Computed values

We ran r²SCAN+rVV10 on K₂HfCl₈ (C2/m) and found that its mean Bader charge (K) is 0.88 e, its mean Bader charge (Hf) is 2.52 e and its mean Bader charge (Cl) is -0.54 e.
We ran DFT (r2SCAN) on Ag₂Au (C2/m) and found that its mean Bader charge (Ag) is 0.12 e and its mean Bader charge (Au) is -0.24 e.
When C₁₂H₁₆Fe₂N₄O₂S₂ (Cc) is calculated with r²SCAN+rVV10, the mean Bader charge (N) is -1.56 e, the mean Bader charge (H) is 0.07 e, the mean Bader charge (Fe) is 0.81 e, the mean Bader charge (C) is 0.55 e, the mean Bader charge (O) is -1.24 e and the mean Bader charge (S) is -0.33 e.
We ran DFT (r2SCAN) on Ag2NiGeS4 (P1) and found that its mean Bader charge (Ag) is 0.45 e, its mean Bader charge (Ni) is 0.81 e, its mean Bader charge (Ge) is 1.39 e and its mean Bader charge (S) is -0.78 e.
We ran r²SCAN+U on MgCoMnO₄ (P2/m) and found that its mean Bader charge (Mg) is 1.76 e, its mean Bader charge (Co) is 1.40 e, its mean Bader charge (Mn) is 1.96 e and its mean Bader charge (O) is -1.28 e.
When SrZrSe₃ (Pnma) is calculated with r²SCAN+rVV10, the mean Bader charge (Sr) is 1.53 e, the mean Bader charge (Zr) is 2.05 e and the mean Bader charge (Se) is -1.19 e.
We ran DFT (r2SCAN) on CsSn (I4₁/acd) and found that its mean Bader charge (Cs) is 0.69 e and its mean Bader charge (Sn) is -0.69 e.
We ran r²SCAN+U on Mn₃SnO₆ (Pc) and found that its mean Bader charge (Mn) is 1.73 e, its mean Bader charge (Sn) is 2.55 e and its mean Bader charge (O) is -1.29 e.
When CaCo₂(PO₄)₂ (P1̄) is calculated with r²SCAN+U, the mean Bader charge (Ca) is 1.69 e, the mean Bader charge (Co) is 1.43 e, the mean Bader charge (P) is 3.87 e and the mean Bader charge (O) is -1.54 e.
We ran r²SCAN+rVV10 on C₁₄H₁₆N₂O₆Zn (P2₁/c) and found that its mean Bader charge (N) is -1.34 e, its mean Bader charge (H) is 0.22 e, its mean Bader charge (Zn) is 1.40 e, its mean Bader charge (C) is 0.39 e and its mean Bader charge (O) is -1.27 e.
We ran DFT (r2SCAN) on CaAg₄ZnGa₂ (R3̄m) and found that its mean Bader charge (Ca) is 1.41 e, its mean Bader charge (Ag) is -0.44 e, its mean Bader charge (Zn) is 0.32 e and its mean Bader charge (Ga) is 0.01 e.
When CuAu₃Te₂ (R3̄m) is calculated with r²SCAN+rVV10, the mean Bader charge (Cu) is 0.35 e, the mean Bader charge (Au) is -0.25 e and the mean Bader charge (Te) is 0.21 e.
We ran DFT (r2SCAN) on Hf₂ZrNi₂Rh₂As₄ (Pm) and found that its mean Bader charge (Hf) is 1.72 e, its mean Bader charge (Zr) is 1.64 e, its mean Bader charge (Ni) is -0.22 e, its mean Bader charge (Rh) is -0.67 e and its mean Bader charge (As) is -0.82 e.
When Cs₄H₄Te₂O₁₀·10H₂O (P1̄) is calculated with DFT (r2SCAN), the mean Bader charge (Cs) is 0.90 e, the mean Bader charge (H) is 0.62 e, the mean Bader charge (Te) is 3.39 e and the mean Bader charge (O) is -1.26 e.
When Li₃PuTi₂S₆ (C2/m) is calculated with DFT (r2SCAN), the mean Bader charge (Li) is 0.91 e, the mean Bader charge (Pu) is 1.76 e, the mean Bader charge (Ti) is 1.72 e and the mean Bader charge (S) is -1.32 e.
When Sr₈Co₄Fe₄O₂₃ (Imm2) is calculated with r²SCAN+U, the mean Bader charge (Sr) is 1.63 e, the mean Bader charge (Co) is 1.66 e, the mean Bader charge (Fe) is 1.95 e and the mean Bader charge (O) is -1.19 e.
When C₁₁H₆F₅NO₂ (P1̄) is calculated with r²SCAN+rVV10, the mean Bader charge (C) is 0.55 e, the mean Bader charge (H) is 0.17 e, the mean Bader charge (O) is -1.23 e, the mean Bader charge (N) is -1.26 e and the mean Bader charge (F) is -0.67 e.
We ran r²SCAN+rVV10 on NaTl₂InBr₄ (P2/m) and found that its mean Bader charge (Na) is 0.88 e, its mean Bader charge (Tl) is 0.66 e, its mean Bader charge (In) is 0.71 e and its mean Bader charge (Br) is -0.73 e.
When NiOsF₆ (R3̄) is calculated with r²SCAN+U, the mean Bader charge (Ni) is 1.54 e, the mean Bader charge (Os) is 2.39 e and the mean Bader charge (F) is -0.66 e.
We ran r²SCAN+rVV10 on K₂CeMgTe₄ (P2/m) and found that its mean Bader charge (K) is 0.79 e, its mean Bader charge (Ce) is 1.72 e, its mean Bader charge (Mg) is 1.64 e and its mean Bader charge (Te) is -1.23 e.
We ran r²SCAN+rVV10 on ordered PtTe₁.₅S₀.₅ (C2/m) and found that its mean Bader charge (Pt) is -0.20 e, its mean Bader charge (Te) is 0.26 e and its mean Bader charge (S) is -0.39 e.
We ran r²SCAN+rVV10 on LaYScTe₃ (P2₁/m) and found that its mean Bader charge (La) is 1.55 e, its mean Bader charge (Y) is 1.64 e, its mean Bader charge (Sc) is 1.01 e and its mean Bader charge (Te) is -1.40 e.
We ran r²SCAN+rVV10 on Ba3Sn2As4 (C2/c) and found that its mean Bader charge (Ba) is 1.37 e, its mean Bader charge (Sn) is 0.53 e and its mean Bader charge (As) is -1.29 e.
We ran DFT (r2SCAN) on Sc₂HfNi₉ (P6₃/mmc) and found that its mean Bader charge (Sc) is 1.53 e, its mean Bader charge (Hf) is 1.70 e and its mean Bader charge (Ni) is -0.53 e.
When NaLiZn₂H₆ (C2/c) is calculated with DFT (r2SCAN), the mean Bader charge (Na) is 0.85 e, the mean Bader charge (Li) is 0.89 e, the mean Bader charge (Zn) is 0.76 e and the mean Bader charge (H) is -0.54 e.
When LuNiOsSi2 (I-4m2) is calculated with DFT (r2SCAN), the mean Bader charge (Lu) is 1.72 e, the mean Bader charge (Ni) is -0.37 e, the mean Bader charge (Os) is -2.04 e and the mean Bader charge (Si) is 0.35 e.
When ordered Hf₀.₅Zr₀.₅N (R3̄m) is calculated with DFT (r2SCAN), the mean Bader charge (Hf) is 2.12 e, the mean Bader charge (Zr) is 1.88 e and the mean Bader charge (N) is -2.00 e.
We ran r²SCAN+U+rVV10 on Cs₂SrMnBr₆ (P3̄m1) and found that its mean Bader charge (Cs) is 0.87 e, its mean Bader charge (Sr) is 1.55 e, its mean Bader charge (Mn) is 1.33 e and its mean Bader charge (Br) is -0.77 e.
We ran DFT (r2SCAN) on Ba₃Lu₄O₉ (R32) and found that its mean Bader charge (Ba) is 1.53 e, its mean Bader charge (Lu) is 2.13 e and its mean Bader charge (O) is -1.46 e.
We ran r²SCAN+rVV10 on AcSbOS₂ (P4/nmm) and found that its mean Bader charge (Ac) is 2.19 e, its mean Bader charge (Sb) is 1.24 e, its mean Bader charge (O) is -1.42 e and its mean Bader charge (S) is -1.01 e.
We ran r²SCAN+rVV10 on C₁₃H₁₅CuN₃O₅ (Pc) and found that its mean Bader charge (N) is -1.31 e, its mean Bader charge (H) is 0.16 e, its mean Bader charge (Cu) is 1.19 e, its mean Bader charge (C) is 0.51 e and its mean Bader charge (O) is -1.26 e.
When TlCdMnCl₅ (C2/c) is calculated with r²SCAN+U+rVV10, the mean Bader charge (Tl) is 0.78 e, the mean Bader charge (Cd) is 1.24 e, the mean Bader charge (Mn) is 1.42 e and the mean Bader charge (Cl) is -0.69 e.